Computed values

4H-SiC in P63mc, #186, platinum incorporated on the silicon sublattice, 4H polytype, charge -2, spin 1, on the hexagonal site of Si, about C3v symmetry, nucleus: Si with 4 C at 1.82 to 1.91 Å, 3.1 Å from the atom with the most spin, mean of 3 alike; hybrid DFT (HSE06) (remark: the ground state is unsure); atomic spin population (Voronoi partitioning): 0.006 electrons; site-projected net spin of s character (PAW sphere): -0.001 electrons; p-orbital spin population in the atom's PAW sphere: -0.001 electrons; d-projected spin magnetization within the atom's PAW sphere: 0.004 electrons
Si3N4 in P63/m, cleavage through a sheet of interstitial H in the (10-10) plane, β-Si3N4-type structure, 9.06 H per nm² or 2 per primitive cell of the plane, neutral cell, cut between atomic planes 1.24 Å apart, with Si outermost on both sides, with H on the relaxed surface after cleaving; DFT (r2SCAN) (remark: may depend on the slab's thickness; may be a surface state); ionisation potential of the surface with H (vacuum level minus highest occupied level): 3.84 eV
the reaction AlH(CH3)2* → AlH(CH3)* + CH3* on Al/Co-terminated CoAl(110) precovered with 3.3 CH2CHCH2 per nm², 0.91 nm² cell; rev-vdW-DF2 (remark: this method missed its lab check on clean surfaces' barriers; the saddle has no imaginary mode on a rigid slab; the barrier may be too low, as DFT didn't follow the whole path); energy barrier for the surface reaction from the adsorbed initial state: 1.11 eV; E_TS − E(separately adsorbed products): 1.84 eV; E_TS relative to the gas-phase reactant: -1.28 eV
amorphous-phase Y2O3, one H2 molecule, deepest energy well in a single cell, centered 1.55 Å from the closest atom of the undisturbed matrix, with a closest contact of 2.40 Å between H and O; rev-vdW-DF2 on r2SCAN+rVV10 geometries (remark: not checked against measurements; a learned potential made the glass; bonds of the glass change; for the intact gas, which may also react with the glass); insertion energy (from the gas phase, negative when bound): 0.29 eV
Ti(0001) (clean surface), ordered monolayer of the thiol C10H5F17S (R-SH → RS* + ½ H2, R = 1H,1H,2H,2H-perfluorodecyl), 2.69 × 10¹⁴ molecules/cm², 1 per cell; r2SCAN+rVV10 on rev-vdW-DF2 geometries (remark: not checked against measurements; r2SCAN+rVV10's magnetism here may be an artefact; without spin, though the layer may be magnetic); energy of reaction per attached molecule starting from the unfunctionalised substrate and the gas (negative if downhill): -4.02 eV
bare anatase TiO2(101), N atom (bonded to 2 C and Si, and to Ti of the surface; one of 2 alike) of intact adsorbed SiMe2(NMe2)2, coverage 0.86 per nm²; r2SCAN+rVV10; N–C bond length: 1.49 Å; N–Si bond length: 1.82 Å; N–Ti bond length to the surface: 2.42 Å; perpendicular height above the outermost heavy atom of the adsorbate-free substrate: 1.7 Å
ZrF4* + H* → ZrF3* + HF* step on Al-terminated ZrAl3(110) with the D0₂₃ structure; optB88-vdW//rev-vdW-DF2 (remark: the same calculation in rev-vdW-DF2 missed its lab check; a lower minimum lies just before the saddle); activation energy relative to the separately adsorbed reactants: 3.22 eV
protolytic elimination of HF from AlCl2F + HCl to form AlCl3 in the gas phase; r2SCAN-D4//ωB97X-D3(BJ) (remark: the same calculation in ωB97M-V missed its lab check on activation energies; the saddle lies below the separated products); enthalpic barrier at 298 K from infinitely separated reactants along the singlet reaction path: -31.9 kJ/mol
AlN, gallium-hydrogen pair (Ga_Al–H_i), charge 0, spin 1/2, about Cs symmetry, nucleus: Ga with 4 N at 1.94 to 1.95 Å, part of the defect, 2.46 Å from the atom with the most spin; r2SCAN on HSE06 geometries (remark: this charge is never the stable one); atomic spin population (Voronoi partitioning): 0.000 electrons
amorphous SiO2 with 4.1 Si-CH3 groups/nm², C atom (in a molecule with no bond to the surface; bonded to O and Co; one of 6 alike) of intact adsorbed dicobalt hexacarbonyl tert-butylacetylene, adsorbate coverage of 0.69 per nm²; r2SCAN ΔSCF on r2SCAN+rVV10 geometries (remark: not checked against measurements; one small patch, and a learned potential made the glass; less sure, as electrons probably drifted into a level that the hole pulls down); core-level C 1s binding-energy shift (relative to C bonded to O and Co in gaseous CCTBA, a mean over 6 such atoms): -0.92 eV; final-state (screening) part of the C 1s shift (relative to C bonded to O and Co in gaseous CCTBA, a mean over 6 such atoms): -0.53 eV
amorphous HfO2 with 6.7 F atoms/nm², intact adsorbed TaCl5, adsorbate coverage of 0.84 per nm²; r2SCAN on r2SCAN+rVV10 geometries (remark: one small patch, and a learned potential made the glass; the surface is metastable, as it has a lower form); change in the vacuum energy level from the adsorbate-free to the adsorbate-covered surface: -0.29 eV
diamond-cubic Ge in Fd-3m, N on Ge's site next to interstitial O, net spin 0 μB at charge +1 and 1 μB at charge 0; DD-r2SCAN (remark: such values missed their lab check); vertical luminescence energy for conduction-band electron capture, initial defect charge +1: 0.38 eV; E_abs for hole photoemission to the valence band from q = +1 (vertical): 0.33 eV
amorphous In-Ga-Zn oxide (In:Ga:Zn = 3:2:1), O atom (bonded to 3 In and 1 Ga; 2.41 Å from the defect) at an O vacancy (charge 0; the missing O was bonded to 3 In and 1 Ga; nearest metals Ga at 1.6 Å, In at 2.0 Å, In at 2.6 Å, In at 2.6 Å and In at 3.6 Å); LAK on r2SCAN geometries (remark: such values missed their lab check; a learned potential made the glass); nuclear quadrupole coupling constant C_Q of ¹⁷O: -3.37 MHz
M-phase (P21/c) HfO2 (111) film with 6 layers of metal ions and vacuum on both sides, bare film, 1 Hf replaced by Al with 1 H at interstitial sites per 49 Å², dopants in the first cation layer; one-shot HSE06 on r2SCAN+rVV10 orbitals and geometries (remark: the same calculation in r2SCAN+rVV10 missed its lab check); dopant segregation energy referenced to the central layers of the film (negative values favour segregation): -1.127 eV per Al
reaction Al(CH3)3* → Al(CH3)2* + CH3* on Al-terminated θ-CuAl2(001) precovered with 1.1 iPr-amd per nm², 1.83 nm² cell, iPr-amd: N,N'-diisopropylacetamidinate; rev-vdW-DF2 (remark: this method missed its lab check on clean surfaces' barriers); energy barrier for the surface reaction from the adsorbed initial state: 0.32 eV; E_TS − E(separately adsorbed products): 0.44 eV; E_TS relative to the gas-phase reactant: -0.67 eV
CH3CH(CH3)NH2* → CH3CH(CH3)NH* + H* on η2-CuAl(001) (Al/Cu-terminated, axis convention b < c < a); r2SCAN+rVV10//rev-vdW-DF2 (remark: not checked against measurements); energy change of the surface reaction, each species adsorbed on its own: -0.09 eV
reaction Ru(tmm)(CO)3* → Ru(tmm)(CO)2* + CO* on Al-terminated RuAl(100) precovered with 6.2 CH3 per nm², 1.61 nm² cell, tmm: trimethylenemethane; harmonic transition-state theory on rev-vdW-DF2 (remark: this method missed its lab check on clean surfaces' barriers; DFT didn't follow the whole path; may be too fast, as any rise to the separated fragments isn't counted); base-10 logarithm of the forward reaction rate constant in s⁻¹ at 200 °C: -4.2; base-10 logarithm of the forward reaction rate constant in s⁻¹ at 300 °C: -1.7; base-10 logarithm of the forward reaction rate constant in s⁻¹ at 400 °C: 0.1; common logarithm of the reaction probability per surface collision from the gas phase at 300 °C, layer blocking not included: -14.5
NbB2 in P6/mmm, #191, vanadium incorporated on the niobium sublattice; PBEsol on r2SCAN geometries; local magnetic moment on V: 0 Bohr magnetons
the gas-phase ligand exchange WH2F4 + AlH3 → WH3F3 + AlH2F; transition-state theory with Eckart tunneling on PBE0-D3(BJ)//ωB97X-D3(BJ) (remark: not checked against measurements; in ωB97M-V at 300 °C it's limited by collisions, so only an upper bound; part of the path wasn't followed, so the barrier may be higher; overstated, as the saddle lies below the reactants; the pair may be trapped as a complex); log10 k_HPL at 100 °C (k in cm³/molecule/s): -9.4; log10 k_HPL at 200 °C (k in cm³/molecule/s): -9.3; log10 k_HPL at 300 °C (k in cm³/molecule/s): -9.4; log10 k_HPL at 400 °C (k in cm³/molecule/s): -9.7
V_As near the Al2O3/As-terminated In0.5Ga0.5As(001) interface, 9.7 Å into the In0.5Ga0.5As from interface 1, the upper As-terminated (001) face of In0.5Ga0.5As against Al2O3, at a site bonded to 2 Ga + 2 In, Fermi level at the VBM of In0.5Ga0.5As, against grey As; DFT (r2SCAN) (remark: one site in one model; the defect moves or rebonds away from this site; not converged with the cell's size; not checked against measurements); formation energy of the defect with charge q = -3: 4.68 eV
amorphous Ga-Zn-O with Ga:Zn = 2:1, Ga atom (bonded to 4 O; 2.68 Å from the defect) at interstitial H (charge +1; as a hydroxyl; nearest metals Ga at 2.4 Å, Zn at 2.5 Å, Zn at 2.6 Å, Ga at 2.7 Å and Ga at 3.0 Å); LAK on r2SCAN geometries (remark: such values missed their lab check; a learned potential made the glass; includes a lasting rearrangement of the glass); ⁷¹Ga QCC (C_Q): 19.2 MHz
SiHCl3(ads) → SiHCl2(ads) + Cl(ads) over Cp-precovered (1.9 per nm²) Co/Si-terminated CoSi(100), 1.56 nm² of surface per periodic cell; optB88-vdW//rev-vdW-DF2 (remark: the same calculation in rev-vdW-DF2 missed its lab check on clean surfaces' barriers; DFT didn't follow the whole path; it binds differently on the clean surface; the clean surface's cell may differ in width); change in transition-state energy from the clean surface, with both energies relative to the gas: 0.51 eV
diamond (C), beryllium at a substitutional site, spin-1/2 defect with charge -1 in a roughly C_3v configuration; DD-PBE0 on HSE06 geometries; total beryllium spin population: 0.11 electrons; total carbon spin population: 0.89 electrons
Re-doped 2H-MoS2 (P63/mmc) with 4.17% of Mo sites substituted (7.7×10²⁰ cm⁻³), periodically doped bulk layered solid, neutral dopants, cell held at the pristine r2SCAN+rVV10 size and shape, no spin-orbit interaction; HSE06 on r2SCAN+rVV10 geometries (remark: not checked against measurements); number of free electrons per dopant atom: 1; calculated forbidden energy gap of the dopant-free host: 1.489 eV
zinc-blende SiGe, phosphorus-antimony pair (P_Ge–Sb_Si), an ordered alloy, charge 0, C3v symmetry, atom: the defect's P, with 3 Si as neighbours; DFT (r2SCAN); largest principal self-force constant with all other atoms frozen: 15.4 eV/Å²; middle eigenvalue of the on-site force-constant matrix with all other atoms held fixed: 15.4 eV/Å²; minimum principal value of the onsite force-constant tensor Φ_ii (all other atoms clamped): 2.07 eV/Å²
Pca2₁ HfO2 with Sc on 6.25% and V on 6.25% of the cation sites, fully relaxed Hf28Sc2V2O64 supercell, one special quasi-random structure; r2SCAN+rVV10; mean strain-clamped static permittivity, electronic plus ionic: 30.1; static dielectric tensor component ε_11 at fixed strain, with 1 along the long axis a: 28.9; clamped static relative permittivity along b: 29.0; ε_cc(0) at fixed strain, c being the polar axis: 32.4
anatase TiO2:In,H (1 In replacing Ti, 1 interstitial H, 16-formula-unit cell), lowest-energy ordering found, zero-stress cell, space group Pm, a and b of the ideal anatase cell chosen so that a ≤ b, single domain at 0 K under fixed strain; DFT (LDA) (remark: the same calculation in r2SCAN+rVV10 missed its lab check; the cell is polar, so this may be a frozen ferroelectric's response); average total (electronic + ionic) dielectric constant: 49.7; total (electronic + ionic) dielectric constant along a: 70.9; static permittivity ε_b: 52.3; c-axis static κ: 25.8
amorphous In-Zn oxide (In:Zn = 1:3), In atom (neighbours O at 2.05, 2.12, 2.14, 2.18 and 2.24 Å; nearest metal Zn at 2.93 Å), defect-free, quenched sample 6; DFT (r2SCAN) (remark: not checked against measurements; a learned potential made the glass); In 1s binding energy shift without final-state effects, relative to the In average in the defect-free film: -0.02 eV
ZrHfO4 in Pc, #7, yttrium-vacancy pair (Y_Hf–V_O), polar orthorhombic phase, Hf and Zr in alternate (001) planes, charge 0, spin 1/2, on the O site with 2 Hf and 1 Zr at a mean 2.11 Å, about C1 symmetry, nucleus: Zr with 7 O at 2.04 to 2.28 Å, 3.54 Å from the atom with the most spin; r2SCAN on HSE06 geometries (remark: the isotropic part lacks core polarization; in a test radical the isotropic part was over 25% off the all-electron value); ⁹¹Zr dipolar hyperfine term T (A∥ = a_iso + 2T): -0.61 MHz
Ti_3 cluster on Si(111):H with each top-layer Si atom bonded to one H, most stable isomer identified, with any surface reaction; r2SCAN+rVV10 (remark: this method missed its lab check; it reacts with the surface, and a lower structure may well be missing); energy gain per atom on clustering of isolated adatoms (positive if clustering is favorable): 1.06 eV
C on O's site in a stack of amorphous Al2O3 between Ru(0001) electrodes, 8.7 Å from the electrode's outer plane at interface 1, in the amorphous Al2O3, at a site bonded to 3 Al, 10.5×10¹³ per cm²; hybrid DFT (HSE06) (remark: one site in one model; the defect moves or rebonds away from this site; includes another atom's leaving its site; includes a false magnetism of the electrode); defect charge state q at the Fermi level of the electrode: 0.00 e; ΔN_Bader of the electrode due to the defect (positive for electrons gained): 0.02; shortest bond distance from the C atom, to a neighboring O: 1.540 Å; Bader charge on C: -1.73 e
reaction Ru(acac)3* → Ru(acac)2* + acac* on Ru(10-15) precovered with 4.1 CH3 per nm², 1.69 nm² cell, acac: acetylacetonate; harmonic transition-state theory on rev-vdW-DF2 (remark: this method missed its lab check on clean surfaces' barriers; may be too fast, as any rise to the separated fragments isn't counted); base-10 logarithm of the forward reaction rate constant in s⁻¹ at 200 °C: 10.5; base-10 logarithm of the forward reaction rate constant in s⁻¹ at 300 °C: 10.7; base-10 logarithm of the forward reaction rate constant in s⁻¹ at 400 °C: 10.9